EtOH adsorbed on bare TiN(111), ending in Ti, coverage 1.08 × 10¹⁴ cm⁻², molecular state by vdW-DF2 (remark: at best metastable, as a reacted form is lower in r2SCAN+rVV10) → length of the shortest adsorbate-to-surface O-Ti bond 2.37 Å